Computed values

[GW (G0W0@PBE)] diselenium dibromide (SeBr) (Aea2), at 4 GPa: calculated direct band gap = 1.655 eV